Calculated properties

| formula | system | theory | remark | shortest bond length Ge-O [Å] | longest bond length Ge-O [Å] | shortest bond length Ge-Ge [Å] | longest bond length Ge-Ge [Å] |
|---|---|---|---|---|---|---|---|
| dimerized Ge(100) (2×1) fully covered by OH/H pairs, one per dimer, with the OH groups in line along one side of the row | surface Ge atom (bonded to 2 O and 3 Ge; 1.6 Å below the adsorbate-free surface's top heavy atom) beside reacted InMe3 (split into C2H6In (on O) and CH3 (on Ge)), adsorption density 0.78 nm⁻² | r²SCAN+rVV10 | other products may be lower | 1.89 | 2.12 | 2.44 | 2.66 |